Computed values

Crystal	Space group	Method	Remark	Magnetic moment per atom [μB per atom]
InCrF6 (indium chromium fluoride)	R-3	r²SCAN+U	the magnetic order is undecided	0.4